Simulation summary

hybrid DFT (HSE06) gives In on Hf's site next to Ta on Hf's site in monoclinic HfO2 (P21/c) (charge -1, spin 1/2, about C1 symmetry, nucleus: O with 1 Hf at 2.01 Å, 1 Ta at 2.01 Å and 1 In at 2.24 Å, 2.01 Å from the atom with the most spin) a ¹⁷O HFC principal value A_ii (lowest in magnitude) of -0.90 MHz, a principal component of A(¹⁷O) with the second-largest magnitude of 7.49 MHz, a ¹⁷O principal hyperfine coupling constant (largest in magnitude) of 8.05 MHz and a core-polarisation term of the isotropic ¹⁷O HFCC of 0.31 MHz.
hybrid DFT (HSE06) gives a nitrogen dopant on an oxygen site next to a strontium dopant on a zirconium site in baddeleyite (ZrO2) (charge +2, spin 1/2, on the O site with 3 Zr at a mean 2.09 Å, about C1 symmetry, nucleus: O with 1 N at 1.34 Å and 3 Zr at 2.29 to 2.61 Å, 1.34 Å from the atom with the most spin) a ¹⁷O HFC principal value A_ii (lowest in magnitude) of 9.22 MHz, a principal component of A(¹⁷O) with the second-largest magnitude of 11.8 MHz, a ¹⁷O principal hyperfine coupling constant (largest in magnitude) of -89.1 MHz and a core-polarisation term of the isotropic ¹⁷O HFCC of 25.6 MHz.
hybrid DFT (HSE06) gives Sb on La's site in hexagonal La2O3 (P-3m1) (charge +1, spin 1/2, about C3v symmetry, nucleus: O with 5 La at 2.44 to 2.82 Å, 3.21 Å from the atom with the most spin, mean of 3 alike) (remark: this charge is never the stable one) a ¹⁷O HFC principal value A_ii (lowest in magnitude) of -3.72 MHz, a principal component of A(¹⁷O) with the second-largest magnitude of -3.85 MHz, a ¹⁷O principal hyperfine coupling constant (largest in magnitude) of -15.6 MHz and a core-polarisation term of the isotropic ¹⁷O HFCC of 3.23 MHz.
hybrid DFT (HSE06) gives a rhodium dopant on an aluminum site in corundum (Al2O3) (charge +2, spin 1, about C1 symmetry, nucleus: O with 3 Al at 1.88 to 2.03 Å and 1 Rh at 1.94 Å, 1.94 Å from the atom with the most spin) a ¹⁷O HFC principal value A_ii (lowest in magnitude) of 2.25 MHz, a principal component of A(¹⁷O) with the second-largest magnitude of 4.31 MHz, a ¹⁷O principal hyperfine coupling constant (largest in magnitude) of -18.8 MHz and a core-polarisation term of the isotropic ¹⁷O HFCC of 4.99 MHz.
hybrid DFT (HSE06) predicts that hydrogen at an interstitial site next to an oxygen self-interstitial in cubic Y2O3 (Ia-3, no. 206) (charge 0, spin 1/2, about C1 symmetry, nucleus: O with 4 Y at 2.25 to 2.30 Å, 2.77 Å from the atom with the most spin) (remark: this charge is never the stable one) has a ¹⁷O HFC principal value A_ii (lowest in magnitude) of -1.23 MHz, a principal component of A(¹⁷O) with the second-largest magnitude of -1.29 MHz, a ¹⁷O principal hyperfine coupling constant (largest in magnitude) of -18.1 MHz and a core-polarisation term of the isotropic ¹⁷O HFCC of 4.58 MHz.
hybrid DFT (HSE06) gives B on Si's site next to interstitial Na in α-quartz SiO2 (P3221) (charge -1, spin 1/2, about C1 symmetry, nucleus: O with 2 Si at 1.60 to 1.66 Å, 1.66 Å from the atom with the most spin) (remark: this charge is never the stable one) a ¹⁷O HFC principal value A_ii (lowest in magnitude) of -54.6 MHz, a principal component of A(¹⁷O) with the second-largest magnitude of -54.9 MHz, a ¹⁷O principal hyperfine coupling constant (largest in magnitude) of -62.3 MHz and a core-polarisation term of the isotropic ¹⁷O HFCC of 0.68 MHz.